DFT results

We ran MACE-MPA-0 (machine-learned potential) on GaN2SnZr4 (P-6m2, #187) and found that its formation energy per atom is -1.2 eV atom⁻¹.
We ran DFT-LDA on CdCu2S4Si (I-42m, #121) and found that its formation energy per atom is -0.6 eV atom⁻¹.
When As3SbSe2Y6 (C2, #5) is calculated with DFT-LDA (remark: doubtful: it includes the strain energy of another functional's geometry), the formation energy per atom is -1.7 eV atom⁻¹.
We ran DFT-LDA on C2SiTi (P6_3mc, #186) and found that its formation energy per atom is -0.1 eV atom⁻¹.
When Cu2Ge2STe3 (R3m) is calculated with optB88-vdW (remark: doubtful: it includes the strain energy of another functional's geometry), the formation energy per atom is 0.0 eV atom⁻¹.
We ran r²SCAN on ordered InP0.6As0.4 (I-4m2, #119) and found that its formation energy per atom is -0.4 eV atom⁻¹.
We ran r²SCAN+rVV10 on Sc4As3S (Cmmm) (remark: doubtful: it includes the strain energy of another functional's geometry) and found that its formation energy per atom is -1.8 eV atom⁻¹.
We ran HSE on Mg2Pd2Sc (C2/m, #12) and found that its formation energy per atom is -0.7 eV atom⁻¹.
We ran GGA-PBEsol on Cs3PO2S2 (Imm2) and found that its formation energy per atom is -1.6 eV atom⁻¹.
We ran r²SCAN on Ba2BiErO6 (Fm-3m, #225) and found that its formation energy per atom is -2.7 eV atom⁻¹.
When ordered HgTe0.75Se0.25 (Pm, #6) is calculated with PET-OMat-S+D3(BJ) (machine-learned potential), the formation energy per atom is -0.1 eV atom⁻¹.
When MnP-type zirconium monotelluride is calculated with DFT-LDA (remark: doubtful: it includes the strain energy of another functional's geometry), the formation energy per atom is -1.0 eV atom⁻¹.
When ordered Hf0.5Zr0.5IrAs (P-4m2, #115) is calculated with PET-OMat-S (machine-learned potential), the formation energy per atom is -0.9 eV atom⁻¹.
When LaRh2B2P (I4/mmm) is calculated with r²SCAN-L, the formation energy per atom is -0.7 eV atom⁻¹.
When magnesium gallium selenide (P-42m, #111) is calculated with PBEsol+D3(BJ), the formation energy per atom is -0.7 eV atom⁻¹.
We ran PET-OMat-S (machine-learned potential) on As2In3Sb (P31m, #157) and found that its formation energy per atom is -0.2 eV atom⁻¹.
We ran DFT-LDA on AgCdCuS4Sn (I-4, #82) and found that its formation energy per atom is -0.5 eV atom⁻¹.
We ran MACE-MPA-0 (machine-learned potential) on LaCoZnGa2 (I-4m2) and found that its formation energy per atom is -0.4 eV atom⁻¹.
We ran rSCAN on K2NbO6Ti (Fm-3m, #225) (remark: doubtful: it includes the strain energy of another functional's geometry) and found that its formation energy per atom is -2.7 eV atom⁻¹.
When ordered LiCaAs0.5P0.5 (P-4m2, #115) is calculated with r²SCAN, the formation energy per atom is -1.1 eV atom⁻¹.
We ran HSE on N2Zr3 (R-3m, #166) and found that its formation energy per atom is -1.5 eV atom⁻¹.
We ran r²SCAN+rVV10 on CoPt2NiSi2 (R3m) and found that its formation energy per atom is -0.5 eV atom⁻¹.
When PdRu (P-3m1, #164) is calculated with HSE (remark: doubtful: it includes the strain energy of another functional's geometry), the formation energy per atom is 0.1 eV atom⁻¹.
We ran optB88-vdW on GeZn5 (C2/m, #12) (remark: doubtful: it includes the strain energy of another functional's geometry) and found that its formation energy per atom is 0.1 eV atom⁻¹.